Relaxed structures from a DFT study of these cases:
- tricarbonyl(1,3-cyclohexadiene)ruthenium adsorbed on a full inhibitor layer of 3-hexyne (bound by hexyne → C6H9* + ½ H2; 2.8 per nm²) on bare TiN(100)
- the reaction Ru(chd)(CO)3 → Ru(chd)(CO)2* + CO* (Ru(chd)(CO)3 = tricarbonyl(1,3-cyclohexadiene)ruthenium) at a full inhibitor layer of 3-hexyne (bound by hexyne → C6H9* + ½ H2; 2.8 per nm²) on bare TiN(100)
- tricarbonyl(1,3-cyclohexadiene)ruthenium adsorbed on a full inhibitor layer of 3-hexyne (bound by hexyne → C6H9* + ½ H2; 2.8 per nm²), less one molecule per cell, on bare TiN(100)
- the reaction Ru(chd)(CO)3 → Ru(chd)(CO)2* + CO* (Ru(chd)(CO)3 = tricarbonyl(1,3-cyclohexadiene)ruthenium) at a full inhibitor layer of 3-hexyne (bound by hexyne → C6H9* + ½ H2; 2.8 per nm²), less one molecule per cell, on bare TiN(100)

They can include metastable forms and reference structures, such as a clean host or a free molecule. Learned potentials proposed many of the starting structures, and made any amorphous part.

A slab (C33H44N80O3RuTi80), relaxed in r2SCAN+rVV10 with the first 80 atoms held:
241
Lattice="13.3585 0 0 0 13.3585 0 0 0 27.5" pbc="T T F"
N 0 0 6
N 6.679 0 6
Ti 4.676 0.668 6
Ti 11.355 0.668 6
N 2.672 1.336 6
N 9.351 1.336 6
Ti 0.668 2.004 6
Ti 7.347 2.004 6
N 5.343 2.672 6
N 12.023 2.672 6
Ti 3.34 3.34 6
Ti 10.019 3.34 6
N 1.336 4.008 6
N 8.015 4.008 6
Ti 6.011 4.676 6
Ti 12.691 4.676 6
N 4.008 5.343 6
N 10.687 5.343 6
Ti 2.004 6.011 6
Ti 8.683 6.011 6
N 0 6.679 6
N 6.679 6.679 6
Ti 4.676 7.347 6
Ti 11.355 7.347 6
N 2.672 8.015 6
N 9.351 8.015 6
Ti 0.668 8.683 6
Ti 7.347 8.683 6
N 5.343 9.351 6
N 12.023 9.351 6
Ti 3.34 10.019 6
Ti 10.019 10.019 6
N 1.336 10.687 6
N 8.015 10.687 6
Ti 6.011 11.355 6
Ti 12.691 11.355 6
N 4.008 12.023 6
N 10.687 12.023 6
Ti 2.004 12.691 6
Ti 8.683 12.691 6
Ti 0 0 8.112
Ti 6.679 0 8.112
N 4.676 0.668 8.112
N 11.355 0.668 8.112
Ti 2.672 1.336 8.112
Ti 9.351 1.336 8.112
N 0.668 2.004 8.112
N 7.347 2.004 8.112
Ti 5.343 2.672 8.112
Ti 12.023 2.672 8.112
N 3.34 3.34 8.112
N 10.019 3.34 8.112
Ti 1.336 4.008 8.112
Ti 8.015 4.008 8.112
N 6.011 4.676 8.112
N 12.691 4.676 8.112
Ti 4.008 5.343 8.112
Ti 10.687 5.343 8.112
N 2.004 6.011 8.112
N 8.683 6.011 8.112
Ti 0 6.679 8.112
Ti 6.679 6.679 8.112
N 4.676 7.347 8.112
N 11.355 7.347 8.112
Ti 2.672 8.015 8.112
Ti 9.351 8.015 8.112
N 0.668 8.683 8.112
N 7.347 8.683 8.112
Ti 5.343 9.351 8.112
Ti 12.023 9.351 8.112
N 3.34 10.019 8.112
N 10.019 10.019 8.112
Ti 1.336 10.687 8.112
Ti 8.015 10.687 8.112
N 6.011 11.355 8.112
N 12.691 11.355 8.112
Ti 4.008 12.023 8.112
Ti 10.687 12.023 8.112
N 2.004 12.691 8.112
N 8.683 12.691 8.112
N 6.68 0.001 10.244
N 13.349 0.001 10.24
Ti 4.701 0.656 10.219
Ti 11.336 0.693 10.244
N 2.674 1.339 10.234
Ti 0.648 2.013 10.218
Ti 7.37 1.987 10.224
N 5.352 2.674 10.238
Ti 10.045 3.337 10.243
Ti 3.347 3.354 10.218
N 1.333 4.012 10.237
N 8.018 4.009 10.245
Ti 5.991 4.705 10.221
Ti 12.662 4.67 10.218
N 4.006 5.346 10.241
Ti 2.032 6.006 10.231
Ti 8.691 6.014 10.25
N 0.006 6.678 10.24
Ti 4.695 7.341 10.236
Ti 11.35 7.34 10.24
N 2.672 8.017 10.246
Ti 0.65 8.697 10.222
Ti 7.317 8.679 10.243
N 12.012 9.348 10.233
N 5.343 9.354 10.246
Ti 3.367 10.01 10.227
Ti 10.008 10.014 10.248
N 1.343 10.687 10.236
Ti 12.683 11.345 10.225
Ti 6.033 11.357 10.233
N 4.012 12.021 10.239
N 10.679 12.027 10.248
Ti 2.001 12.69 10.213
Ti 8.661 12.693 10.237
N 9.353 1.335 10.257
N 12.025 2.67 10.251
N 10.682 5.343 10.259
N 6.687 6.677 10.259
N 9.342 8.014 10.252
N 8.017 10.679 10.258
Ti 2.671 1.334 12.215
Ti 5.344 2.67 12.223
Ti 1.341 4.012 12.225
Ti 8.022 4.022 12.23
Ti 0.003 6.689 12.225
Ti 2.673 8.015 12.236
Ti 1.34 10.692 12.223
Ti 4.006 12.03 12.23
Ti 10.684 12.028 12.237
Ti 0.006 13.355 12.227
N 4.661 0.674 12.349
N 0.692 1.996 12.337
N 7.341 2.036 12.304
N 6.022 4.649 12.308
N 12.721 4.696 12.29
N 4.661 7.369 12.336
Ti 9.348 8.001 12.251
N 7.348 8.659 12.327
Ti 12.021 9.357 12.277
N 6.003 11.385 12.308
N 8.688 12.67 12.335
Ti 6.676 0.013 12.384
N 11.363 0.66 12.379
Ti 9.33 1.331 12.374
Ti 12.044 2.667 12.37
N 3.336 3.323 12.358
N 10.004 3.331 12.357
Ti 3.995 5.329 12.379
Ti 10.716 5.312 12.405
N 1.993 6.017 12.374
N 8.687 6.003 12.384
Ti 6.634 6.663 12.387
N 11.358 7.344 12.37
N 0.677 8.686 12.374
Ti 5.329 9.366 12.398
N 3.323 10.029 12.365
N 10.017 10.016 12.367
Ti 7.995 10.677 12.362
N 12.694 11.368 12.371
N 2.003 12.694 12.384
O 12.134 9.456 14.544
C 6.657 0.255 14.64
C 4.021 5.281 14.642
C 5.386 9.613 14.629
C 12.448 2.811 14.677
H 8.674 8.344 14.724
C 7.822 0.713 14.829
C 9.128 1.105 14.806
C 11.744 3.837 14.826
C 11.041 5.026 14.775
C 5.14 5.837 14.828
C 6.395 6.377 14.81
C 6.567 10.045 14.816
C 7.884 10.358 14.829
H 4.437 1.858 14.918
H 7.571 4.552 14.932
H 12.719 6.409 14.932
H 10.015 12.49 14.944
H 9.335 2.162 14.987
H 2.543 3.823 15.018
H 6.445 7.448 15.021
H 8.147 11.393 15.043
H 4.752 12.706 14.984
H 11.171 0.464 15.06
H 13.129 0.827 15.067
H 0.989 2.056 15.149
H 10.002 4.918 15.085
H 9.888 9.588 15.078
H 8.485 6.049 15.18
H 11.139 7.147 15.193
C 10.172 0.142 15.342
H 2.033 5.467 15.319
C 8.862 9.284 15.264
H 3.376 9.787 15.261
C 13.303 1.854 15.418
C 2.878 4.779 15.446
C 7.535 5.557 15.378
C 11.727 6.247 15.376
C 5.452 0.021 15.491
H 4.08 8.21 15.503
C 12.679 9.72 15.529
C 4.294 9.283 15.589
C 4.743 1.332 15.829
O 2.165 12.211 15.943
H 8.756 9.037 16.327
H 10.13 0.058 16.435
H 3.847 1.152 16.428
H 5.41 1.996 16.382
C 1.472 11.41 16.38
H 5.742 12.87 16.417
H 7.447 5.411 16.462
H 11.883 6.152 16.458
C 13.135 1.92 16.933
C 3.19 4.593 16.929
O 1.922 7.586 16.975
C 1.373 8.59 17.014
C 4.628 9.643 17.034
H 3.989 3.862 17.06
Ru 0.242 10.126 17.117
H 4.84 10.711 17.119
H 10.248 11.016 17.051
H 12.106 1.695 17.218
H 0.009 2.924 17.295
H 0.445 1.213 17.432
H 3.517 5.535 17.37
H 5.519 9.1 17.358
H 12.125 12.602 17.448
H 2.31 4.244 17.475
H 10.422 8.823 17.742
H 3.814 9.4 17.719
C 12.122 11.612 17.893
C 10.763 10.954 18.011
C 10.89 9.494 18.464
C 12.34 9.101 18.628
H 10.154 11.528 18.719
H 12.519 8.042 18.793
C 13.122 11.356 18.882
H 0.468 12.108 19.218
C 13.246 10.005 19.283
H 10.367 9.337 19.416
H 0.678 9.682 19.949

A slab (C33H44N80O3RuTi80), relaxed in r2SCAN+rVV10 with the first 80 atoms held:
241
Lattice="13.3585 0 0 0 13.3585 0 0 0 27.5" pbc="T T F"
N 0 0 6
N 6.679 0 6
Ti 4.676 0.668 6
Ti 11.355 0.668 6
N 2.672 1.336 6
N 9.351 1.336 6
Ti 0.668 2.004 6
Ti 7.347 2.004 6
N 5.343 2.672 6
N 12.023 2.672 6
Ti 3.34 3.34 6
Ti 10.019 3.34 6
N 1.336 4.008 6
N 8.015 4.008 6
Ti 6.011 4.676 6
Ti 12.691 4.676 6
N 4.008 5.343 6
N 10.687 5.343 6
Ti 2.004 6.011 6
Ti 8.683 6.011 6
N 0 6.679 6
N 6.679 6.679 6
Ti 4.676 7.347 6
Ti 11.355 7.347 6
N 2.672 8.015 6
N 9.351 8.015 6
Ti 0.668 8.683 6
Ti 7.347 8.683 6
N 5.343 9.351 6
N 12.023 9.351 6
Ti 3.34 10.019 6
Ti 10.019 10.019 6
N 1.336 10.687 6
N 8.015 10.687 6
Ti 6.011 11.355 6
Ti 12.691 11.355 6
N 4.008 12.023 6
N 10.687 12.023 6
Ti 2.004 12.691 6
Ti 8.683 12.691 6
Ti 0 0 8.112
Ti 6.679 0 8.112
N 4.676 0.668 8.112
N 11.355 0.668 8.112
Ti 2.672 1.336 8.112
Ti 9.351 1.336 8.112
N 0.668 2.004 8.112
N 7.347 2.004 8.112
Ti 5.343 2.672 8.112
Ti 12.023 2.672 8.112
N 3.34 3.34 8.112
N 10.019 3.34 8.112
Ti 1.336 4.008 8.112
Ti 8.015 4.008 8.112
N 6.011 4.676 8.112
N 12.691 4.676 8.112
Ti 4.008 5.343 8.112
Ti 10.687 5.343 8.112
N 2.004 6.011 8.112
N 8.683 6.011 8.112
Ti 0 6.679 8.112
Ti 6.679 6.679 8.112
N 4.676 7.347 8.112
N 11.355 7.347 8.112
Ti 2.672 8.015 8.112
Ti 9.351 8.015 8.112
N 0.668 8.683 8.112
N 7.347 8.683 8.112
Ti 5.343 9.351 8.112
Ti 12.023 9.351 8.112
N 3.34 10.019 8.112
N 10.019 10.019 8.112
Ti 1.336 10.687 8.112
Ti 8.015 10.687 8.112
N 6.011 11.355 8.112
N 12.691 11.355 8.112
Ti 4.008 12.023 8.112
Ti 10.687 12.023 8.112
N 2.004 12.691 8.112
N 8.683 12.691 8.112
N 6.68 0.001 10.243
N 13.349 0.001 10.24
Ti 4.701 0.656 10.219
Ti 11.336 0.694 10.244
N 2.675 1.339 10.234
Ti 0.648 2.013 10.218
Ti 7.37 1.987 10.224
N 5.352 2.674 10.238
Ti 10.045 3.337 10.243
Ti 3.347 3.354 10.218
N 1.333 4.012 10.237
N 8.018 4.009 10.245
Ti 5.991 4.704 10.222
Ti 12.662 4.669 10.218
N 4.006 5.347 10.241
Ti 2.032 6.007 10.23
N 0.006 6.677 10.24
Ti 4.695 7.341 10.236
Ti 11.35 7.34 10.241
N 2.672 8.017 10.246
Ti 0.65 8.697 10.222
Ti 7.317 8.679 10.243
N 12.012 9.348 10.234
N 5.342 9.354 10.246
Ti 3.367 10.01 10.226
Ti 10.008 10.014 10.248
N 1.343 10.687 10.236
Ti 12.683 11.345 10.224
Ti 6.034 11.357 10.233
N 4.013 12.021 10.24
N 10.679 12.027 10.248
Ti 2.001 12.69 10.213
Ti 8.661 12.693 10.237
N 9.353 1.335 10.257
N 12.026 2.67 10.251
N 10.682 5.344 10.26
Ti 8.691 6.014 10.251
N 6.687 6.678 10.259
N 9.342 8.014 10.252
N 8.017 10.679 10.257
Ti 2.672 1.334 12.215
Ti 5.344 2.67 12.224
Ti 1.341 4.013 12.225
Ti 8.022 4.022 12.23
Ti 0.003 6.689 12.225
Ti 2.673 8.015 12.236
Ti 1.34 10.692 12.222
Ti 4.006 12.03 12.23
Ti 10.684 12.028 12.237
Ti 0.006 13.354 12.227
N 4.66 0.674 12.349
N 0.693 1.995 12.336
N 7.342 2.036 12.304
N 6.022 4.649 12.309
N 12.721 4.696 12.291
N 4.661 7.369 12.337
Ti 9.348 8.001 12.251
N 7.348 8.659 12.327
Ti 12.021 9.357 12.277
N 6.003 11.385 12.309
N 8.688 12.67 12.335
Ti 6.675 0.012 12.385
N 11.364 0.66 12.38
Ti 9.33 1.331 12.37
Ti 12.045 2.666 12.375
N 3.335 3.323 12.358
N 10.004 3.331 12.358
Ti 3.995 5.329 12.379
Ti 10.716 5.31 12.402
N 1.993 6.017 12.374
N 8.686 6.003 12.385
Ti 6.634 6.663 12.385
N 11.358 7.344 12.37
N 0.677 8.686 12.374
Ti 5.329 9.366 12.397
N 3.323 10.029 12.365
N 10.017 10.016 12.368
Ti 7.996 10.677 12.361
N 12.694 11.367 12.37
N 2.003 12.693 12.384
O 12.14 9.464 14.549
C 6.659 0.257 14.641
C 4.02 5.287 14.642
C 5.387 9.615 14.631
C 12.446 2.812 14.669
H 8.673 8.345 14.724
C 7.824 0.717 14.83
C 9.128 1.11 14.812
C 11.745 3.84 14.829
C 11.045 5.028 14.789
C 5.14 5.839 14.83
C 6.395 6.378 14.815
C 6.569 10.046 14.815
C 7.885 10.358 14.828
H 4.415 1.836 14.907
H 7.569 4.551 14.933
H 12.733 6.403 14.924
H 9.337 2.17 14.972
H 2.517 3.852 15.019
H 6.448 7.448 15.023
H 8.151 11.396 15.027
H 10.013 12.498 14.96
H 4.766 12.694 15.01
H 11.172 0.471 15.054
H 13.124 0.831 15.084
H 10.009 4.925 15.107
H 9.89 9.586 15.075
H 0.985 2.059 15.158
H 8.486 6.047 15.177
H 11.157 7.155 15.175
C 10.175 0.153 15.348
H 2.038 5.502 15.33
C 8.863 9.284 15.262
H 3.372 9.767 15.258
C 13.297 1.862 15.425
C 2.872 4.799 15.45
C 7.536 5.556 15.379
C 11.739 6.254 15.37
C 5.462 0.024 15.503
H 4.102 8.207 15.528
C 12.687 9.725 15.533
C 4.299 9.284 15.595
C 4.742 1.334 15.824
O 2.176 12.218 15.972
H 8.759 9.038 16.326
H 10.142 0.08 16.442
H 3.857 1.155 16.441
H 5.409 2.017 16.353
C 1.477 11.416 16.4
H 5.762 12.892 16.435
H 7.452 5.41 16.463
H 11.895 6.174 16.453
C 13.124 1.947 16.939
C 3.19 4.602 16.929
O 1.929 7.6 17.028
C 1.376 8.602 17.049
C 4.626 9.676 17.033
H 10.243 11.024 17.031
H 3.975 3.855 17.053
Ru 0.238 10.135 17.128
H 4.825 10.748 17.098
H 12.096 1.713 17.224
H 13.342 2.959 17.285
H 3.537 5.536 17.371
H 5.523 9.151 17.369
H 12.119 12.611 17.433
H 0.44 1.255 17.451
H 2.307 4.268 17.48
H 10.414 8.835 17.733
H 3.814 9.437 17.722
C 12.112 11.624 17.883
C 10.752 10.967 17.994
C 10.877 9.509 18.456
C 12.326 9.118 18.632
H 10.138 11.545 18.696
H 12.503 8.06 18.804
C 13.103 11.374 18.884
H 0.444 12.129 19.223
C 13.224 10.025 19.292
H 10.346 9.356 19.404
H 0.65 9.707 19.968

A slab (C33H44N80O3RuTi80), relaxed in r2SCAN+rVV10 with the first 80 atoms held:
241
Lattice="13.3585 0 0 0 13.3585 0 0 0 27.5" pbc="T T F"
N 0 0 6
N 6.679 0 6
Ti 4.676 0.668 6
Ti 11.355 0.668 6
N 2.672 1.336 6
N 9.351 1.336 6
Ti 0.668 2.004 6
Ti 7.347 2.004 6
N 5.343 2.672 6
N 12.023 2.672 6
Ti 3.34 3.34 6
Ti 10.019 3.34 6
N 1.336 4.008 6
N 8.015 4.008 6
Ti 6.011 4.676 6
Ti 12.691 4.676 6
N 4.008 5.343 6
N 10.687 5.343 6
Ti 2.004 6.011 6
Ti 8.683 6.011 6
N 0 6.679 6
N 6.679 6.679 6
Ti 4.676 7.347 6
Ti 11.355 7.347 6
N 2.672 8.015 6
N 9.351 8.015 6
Ti 0.668 8.683 6
Ti 7.347 8.683 6
N 5.343 9.351 6
N 12.023 9.351 6
Ti 3.34 10.019 6
Ti 10.019 10.019 6
N 1.336 10.687 6
N 8.015 10.687 6
Ti 6.011 11.355 6
Ti 12.691 11.355 6
N 4.008 12.023 6
N 10.687 12.023 6
Ti 2.004 12.691 6
Ti 8.683 12.691 6
Ti 0 0 8.112
Ti 6.679 0 8.112
N 4.676 0.668 8.112
N 11.355 0.668 8.112
Ti 2.672 1.336 8.112
Ti 9.351 1.336 8.112
N 0.668 2.004 8.112
N 7.347 2.004 8.112
Ti 5.343 2.672 8.112
Ti 12.023 2.672 8.112
N 3.34 3.34 8.112
N 10.019 3.34 8.112
Ti 1.336 4.008 8.112
Ti 8.015 4.008 8.112
N 6.011 4.676 8.112
N 12.691 4.676 8.112
Ti 4.008 5.343 8.112
Ti 10.687 5.343 8.112
N 2.004 6.011 8.112
N 8.683 6.011 8.112
Ti 0 6.679 8.112
Ti 6.679 6.679 8.112
N 4.676 7.347 8.112
N 11.355 7.347 8.112
Ti 2.672 8.015 8.112
Ti 9.351 8.015 8.112
N 0.668 8.683 8.112
N 7.347 8.683 8.112
Ti 5.343 9.351 8.112
Ti 12.023 9.351 8.112
N 3.34 10.019 8.112
N 10.019 10.019 8.112
Ti 1.336 10.687 8.112
Ti 8.015 10.687 8.112
N 6.011 11.355 8.112
N 12.691 11.355 8.112
Ti 4.008 12.023 8.112
Ti 10.687 12.023 8.112
N 2.004 12.691 8.112
N 8.683 12.691 8.112
N 13.35 0 10.24
Ti 4.703 0.658 10.214
Ti 11.333 0.691 10.238
N 2.674 1.335 10.231
Ti 0.649 2.011 10.212
Ti 7.369 1.984 10.224
N 5.352 2.676 10.235
N 12.025 2.67 10.248
Ti 10.045 3.341 10.238
Ti 3.349 3.361 10.211
N 1.333 4.017 10.238
N 8.017 4.009 10.241
Ti 5.993 4.708 10.22
Ti 12.659 4.67 10.218
N 4.006 5.352 10.243
Ti 2.034 6.025 10.234
Ti 8.696 6.015 10.248
N 0.006 6.685 10.248
Ti 11.35 7.34 10.242
Ti 4.687 7.352 10.247
Ti 0.672 8.719 10.245
Ti 7.32 8.675 10.246
N 12.016 9.348 10.248
Ti 10.004 10.016 10.241
N 1.345 10.684 10.217
Ti 6.031 11.349 10.237
Ti 12.709 11.337 10.24
N 4.011 12.016 10.247
N 10.682 12.025 10.244
Ti 1.994 12.659 10.239
Ti 8.653 12.693 10.23
N 6.677 13.357 10.243
N 9.352 1.334 10.253
N 10.683 5.344 10.259
N 6.685 6.679 10.261
N 2.672 8.018 10.253
N 9.344 8.015 10.254
N 5.34 9.354 10.257
Ti 3.342 10.001 10.261
N 8.016 10.677 10.254
Ti 13.352 0.011 12.224
Ti 2.671 1.339 12.208
Ti 5.345 2.669 12.221
Ti 1.338 4.013 12.221
Ti 8.02 4.018 12.224
Ti 13.354 6.692 12.236
Ti 4.021 12.034 12.237
Ti 10.686 12.03 12.234
N 4.664 0.677 12.346
N 0.69 2.003 12.328
N 7.343 2.035 12.307
N 3.335 3.324 12.35
N 9.998 3.32 12.327
N 6.025 4.648 12.302
N 12.717 4.692 12.3
N 1.99 6.001 12.347
N 4.672 7.367 12.341
Ti 2.683 8 12.322
Ti 9.355 7.998 12.257
N 0.656 8.676 12.339
N 7.352 8.658 12.33
Ti 12.009 9.371 12.304
Ti 1.34 10.71 12.335
N 6.006 11.385 12.312
N 12.666 11.381 12.344
N 8.686 12.672 12.322
Ti 6.677 0.019 12.392
N 11.36 0.665 12.371
Ti 9.33 1.323 12.368
Ti 12.039 2.669 12.354
Ti 4.005 5.317 12.379
Ti 10.715 5.312 12.435
N 8.688 6 12.382
Ti 6.638 6.665 12.395
N 11.357 7.339 12.389
N 3.357 10.028 12.36
N 10.016 10.019 12.351
Ti 7.999 10.676 12.356
N 2.015 12.732 12.357
Ti 5.325 9.372 12.459
C 1.435 11.168 14.447
O 2.516 7.9 14.466
O 12.083 9.537 14.512
C 6.679 0.264 14.642
C 4.046 5.233 14.636
C 12.492 2.729 14.72
C 10.84 4.782 14.698
C 5.501 9.657 14.691
C 7.864 0.675 14.831
C 9.177 1.034 14.809
H 4.408 1.82 14.807
C 11.671 3.657 14.781
H 9.795 4.496 14.829
C 5.147 5.824 14.813
C 6.401 6.372 14.793
H 8.743 8.353 14.767
C 6.698 10.094 14.804
C 8.009 10.386 14.833
H 10.103 12.423 14.797
H 13.219 0.746 14.946
H 7.532 4.528 14.948
H 9.408 2.082 15.014
H 6.453 7.442 15.005
H 10.002 9.578 15.038
H 8.289 11.422 15.014
H 11.22 0.407 15.065
H 1.066 1.989 15.073
H 1.992 5.238 15.128
H 4.801 12.696 15.068
H 2.751 3.662 15.169
H 8.491 6.003 15.17
C 10.223 0.04 15.287
C 1.739 7.882 15.349
C 12.697 8.926 15.314
C 8.978 9.305 15.265
C 0.033 1.751 15.357
C 2.909 4.716 15.436
C 7.528 5.541 15.376
H 10.683 6.834 15.411
C 5.484 0.069 15.519
H 12.304 6.162 15.511
O 1.533 11.68 15.465
C 11.239 5.92 15.629
H 3.649 9.914 15.722
C 4.739 1.383 15.756
H 4.353 8.331 15.867
C 4.602 9.395 15.87
H 5.384 2.113 16.247
H 8.906 9.101 16.34
H 3.853 1.225 16.378
H 10.157 13.207 16.364
H 7.437 5.416 16.461
H 5.788 13.004 16.482
Ru 0.366 8.07 16.562
H 11.082 5.673 16.687
C 13.264 1.707 16.878
C 3.091 4.852 16.945
H 12.252 1.427 17.173
H 3.231 5.902 17.211
C 5.211 9.767 17.217
H 0.606 0.983 17.301
H 0.12 2.689 17.302
H 3.969 4.295 17.278
H 5.451 10.831 17.263
H 6.137 9.212 17.383
H 2.216 4.478 17.481
H 2.174 9.905 17.675
H 0.101 11.248 17.688
H 11.416 10.198 17.916
C 1.226 9.457 17.956
H 4.527 9.535 18.037
H 11.297 7.729 18.222
C 12.243 8.257 18.271
C 0.165 10.432 18.411
C 1.279 8.142 18.549
C 12.158 9.741 18.574
C 0.016 7.514 18.695
H 2.203 7.622 18.768
H 13.308 6.462 18.955
H 0.483 10.886 19.36
H 11.786 9.875 19.598

A slab (C33H44N80O3RuTi80), relaxed in r2SCAN+rVV10 with the first 80 atoms held:
241
Lattice="13.3585 0 0 0 13.3585 0 0 0 27.5" pbc="T T F"
N 0 0 6
N 6.679 0 6
Ti 4.676 0.668 6
Ti 11.355 0.668 6
N 2.672 1.336 6
N 9.351 1.336 6
Ti 0.668 2.004 6
Ti 7.347 2.004 6
N 5.343 2.672 6
N 12.023 2.672 6
Ti 3.34 3.34 6
Ti 10.019 3.34 6
N 1.336 4.008 6
N 8.015 4.008 6
Ti 6.011 4.676 6
Ti 12.691 4.676 6
N 4.008 5.343 6
N 10.687 5.343 6
Ti 2.004 6.011 6
Ti 8.683 6.011 6
N 0 6.679 6
N 6.679 6.679 6
Ti 4.676 7.347 6
Ti 11.355 7.347 6
N 2.672 8.015 6
N 9.351 8.015 6
Ti 0.668 8.683 6
Ti 7.347 8.683 6
N 5.343 9.351 6
N 12.023 9.351 6
Ti 3.34 10.019 6
Ti 10.019 10.019 6
N 1.336 10.687 6
N 8.015 10.687 6
Ti 6.011 11.355 6
Ti 12.691 11.355 6
N 4.008 12.023 6
N 10.687 12.023 6
Ti 2.004 12.691 6
Ti 8.683 12.691 6
Ti 0 0 8.112
Ti 6.679 0 8.112
N 4.676 0.668 8.112
N 11.355 0.668 8.112
Ti 2.672 1.336 8.112
Ti 9.351 1.336 8.112
N 0.668 2.004 8.112
N 7.347 2.004 8.112
Ti 5.343 2.672 8.112
Ti 12.023 2.672 8.112
N 3.34 3.34 8.112
N 10.019 3.34 8.112
Ti 1.336 4.008 8.112
Ti 8.015 4.008 8.112
N 6.011 4.676 8.112
N 12.691 4.676 8.112
Ti 4.008 5.343 8.112
Ti 10.687 5.343 8.112
N 2.004 6.011 8.112
N 8.683 6.011 8.112
Ti 0 6.679 8.112
Ti 6.679 6.679 8.112
N 4.676 7.347 8.112
N 11.355 7.347 8.112
Ti 2.672 8.015 8.112
Ti 9.351 8.015 8.112
N 0.668 8.683 8.112
N 7.347 8.683 8.112
Ti 5.343 9.351 8.112
Ti 12.023 9.351 8.112
N 3.34 10.019 8.112
N 10.019 10.019 8.112
Ti 1.336 10.687 8.112
Ti 8.015 10.687 8.112
N 6.011 11.355 8.112
N 12.691 11.355 8.112
Ti 4.008 12.023 8.112
Ti 10.687 12.023 8.112
N 2.004 12.691 8.112
N 8.683 12.691 8.112
N 13.35 0.002 10.242
Ti 4.702 0.658 10.215
Ti 11.332 0.691 10.242
N 2.674 1.335 10.232
Ti 0.648 2.008 10.215
Ti 7.37 1.984 10.225
N 5.352 2.675 10.235
Ti 10.044 3.344 10.242
Ti 3.349 3.361 10.211
N 1.333 4.015 10.237
N 8.016 4.009 10.243
Ti 5.991 4.706 10.221
Ti 12.661 4.668 10.214
N 4.005 5.352 10.243
Ti 2.034 6.022 10.234
Ti 8.692 6.016 10.249
N 0.006 6.685 10.243
Ti 11.345 7.327 10.233
Ti 0.683 8.719 10.232
Ti 7.32 8.674 10.244
N 12.017 9.348 10.248
Ti 9.995 10.021 10.235
N 1.345 10.686 10.215
Ti 6.034 11.349 10.239
Ti 12.714 11.348 10.237
N 4.012 12.018 10.248
N 10.683 12.025 10.247
Ti 1.993 12.659 10.241
Ti 8.656 12.695 10.233
N 6.678 13.357 10.244
N 9.352 1.336 10.256
N 12.024 2.669 10.25
N 10.681 5.342 10.254
N 6.682 6.678 10.261
Ti 4.683 7.353 10.25
N 2.674 8.019 10.253
N 9.343 8.015 10.251
N 5.339 9.354 10.257
Ti 3.341 10.006 10.263
N 8.014 10.678 10.254
Ti 13.35 0.01 12.23
Ti 2.671 1.339 12.209
Ti 5.345 2.67 12.22
Ti 1.336 4.015 12.221
Ti 8.02 4.02 12.226
Ti 13.35 6.691 12.228
Ti 12.02 9.355 12.242
Ti 4.022 12.033 12.238
Ti 10.692 12.024 12.24
N 4.665 0.677 12.348
N 0.688 2.004 12.332
N 7.341 2.035 12.308
N 9.999 3.325 12.34
N 6.022 4.649 12.304
N 12.717 4.694 12.294
N 4.667 7.368 12.35
Ti 2.676 8.007 12.308
Ti 9.355 7.998 12.254
N 0.647 8.678 12.332
N 7.353 8.657 12.323
Ti 1.336 10.716 12.34
Ti 8.004 10.675 12.35
N 6.008 11.383 12.316
N 8.689 12.67 12.328
Ti 6.677 0.015 12.393
N 11.36 0.664 12.379
Ti 9.329 1.324 12.373
Ti 12.04 2.676 12.354
N 3.334 3.325 12.352
Ti 3.996 5.321 12.383
Ti 10.714 5.317 12.417
N 1.987 6.005 12.352
N 8.686 6.001 12.383
Ti 6.634 6.664 12.384
N 11.359 7.348 12.39
N 3.357 10.025 12.367
N 10.029 10.016 12.352
N 12.665 11.366 12.354
N 2.016 12.736 12.358
Ti 5.329 9.373 12.455
C 1.508 11.148 14.438
O 2.325 7.926 14.53
C 6.666 0.227 14.643
C 4.037 5.254 14.632
C 12.515 2.79 14.741
C 10.89 4.864 14.693
C 5.543 9.637 14.682
C 7.832 0.687 14.835
C 9.132 1.094 14.82
H 4.365 1.736 14.846
C 11.72 3.739 14.8
C 5.148 5.827 14.825
C 6.404 6.356 14.823
H 8.598 8.227 14.845
H 9.996 9.329 14.756
C 6.746 10.055 14.815
C 8.065 10.312 14.839
H 7.51 4.495 14.944
H 9.847 4.58 14.852
H 10.087 12.505 14.894
H 13.191 0.793 14.991
H 9.319 2.154 15.009
H 6.473 7.426 15.031
H 8.387 11.332 15.041
H 4.802 12.614 15.03
H 11.19 0.508 15.074
H 1.076 2.002 15.064
H 2.717 3.706 15.18
H 2.006 5.3 15.225
H 8.492 5.957 15.152
C 1.353 7.913 15.181
C 9.011 9.182 15.193
C 10.199 0.144 15.332
O 12.012 10.631 15.349
C 0.044 1.8 15.377
C 7.529 5.506 15.376
H 12.316 6.333 15.4
H 10.627 6.907 15.377
C 2.922 4.745 15.471
O 1.686 11.603 15.474
C 5.469 13.343 15.506
C 11.256 6.043 15.591
C 12.439 9.579 15.586
H 4.309 8.288 15.738
H 3.693 9.912 15.697
C 4.699 1.277 15.782
C 4.614 9.335 15.824
H 5.331 2.002 16.298
Ru 13.279 8.085 16.346
H 9.147 9.084 16.277
H 10.155 0.01 16.419
H 3.815 1.082 16.396
H 7.459 5.377 16.462
H 5.777 12.892 16.455
H 11.163 5.804 16.655
C 13.308 1.789 16.901
C 3.195 4.822 16.97
H 12.297 1.539 17.222
H 4.053 4.2 17.235
C 5.215 9.583 17.202
H 0.642 1.057 17.322
H 0.198 2.774 17.301
H 3.433 5.849 17.255
H 6.108 8.969 17.345
H 5.511 10.628 17.32
H 2.102 9.345 17.521
H 2.333 4.486 17.551
C 1.103 9.046 17.822
H 0.349 11.036 17.915
H 4.507 9.337 17.998
H 10.93 7.965 18.127
C 0.935 7.665 18.225
C 11.966 8.29 18.174
H 11.517 10.383 18.238
H 1.747 6.956 18.307
C 12.943 7.282 18.387
H 12.679 6.235 18.498
C 0.302 10.125 18.516
C 12.201 9.684 18.723
H 0.781 10.363 19.474
H 11.947 9.694 19.79
